## RbCdAs [P63/mmc]
r2SCAN+rVV10 results
electron mass (in the ab plane): 0.023 m_e
electron mass (along c): 0.35 m_e

## La3MgCu2 [P4/mmm]
r²SCAN results
reflectance (450 nm): 57 %
reflectance (550 nm): 54 %
reflectance (633 nm): 59 %
reflectance (650 nm): 60 %

## FrGdSe2 [R-3m]
r2SCAN+rVV10 results
net magnetic moment: 0.0 μB/atom

## ZrBeHg [Cmcm]
r²SCAN results
permittivity at 633 nm (ε1): 8.5
permittivity at 633 nm (ε2): 40

## CuAu5Ga4 [C2/m]
r²SCAN results
resistivity times mean free path along worst axis: 14.9 ×10⁻¹⁶ Ω m²

## Sc3FeGa3Sn2 [P-62m]
r²SCAN results
states at the Fermi level: 0.14 per eV per atom

## RbLiTlI3 [P21/m]
r2SCAN+rVV10 results
formation energy: -1.2 eV/atom

## double perovskite Sr2CuOsO6
r2SCAN+U results
site moments (Cu): -0.65 μB
site moments (Os): 0.84 μB

## RbOsCl6 [R-3m]
r2SCAN+rVV10 shifted to the HSE06 gap results
theoretical onset above band gap: 0.05 eV
onset of direct absorption at 10 per μm: 2.34 eV
direct absorption at 589 nm: 0.00 per μm
efficiency of an ideal solar cell 0.5 μm thick by direct absorption: 17.2 %

## V6Mo3Ru [P21/m]
r²SCAN results
states at the Fermi level per eV per atom of its element (V 3d): 0.62
states at the Fermi level per eV per atom of its element (Mo 4d): 0.36
states at the Fermi level per eV per atom of its element (Ru 4d): 0.25

## Y4RhZn2Al [R-3m]
r²SCAN results
resistivity times mean free path along worst axis: 23.8 ×10⁻¹⁶ Ω m²

## SrPd5P3 [Cmcm]
r²SCAN results
colour CIELAB (L*): 77
colour CIELAB (a*): 0.00
colour CIELAB (b*): 6
colour CIELAB (C*): 6